At the PET-MAD-S 1.6 (machine-learned potential) level, a sheet of In4Ga2Se3S3 shows a ΔE_mix vs. isostructural 2D In2GaSe3 and 2D In2GaS3 of 6.991 meV per atom.